Crystal & Symmetry & Functional & net magnetic moment μ [μ_B/atom] \\
\hline
MnV2Se3 & P63/mcm & DFT (r2SCAN) & 0.00 \\
Ti3Au2C2 & P-3m1 & DFT (r2SCAN) & 0.00 \\